Computed values

C2 Cs2 O6 Pb1 (R-3m) by DFT-r2SCAN => minimum carbon–oxygen bond distance d$_{min}$ 1.29 angstrom, minimum lead–oxygen bond distance d$_{min}$ 2.54 angstrom, minimum cesium–oxygen bond distance d$_{min}$ 3.07 angstrom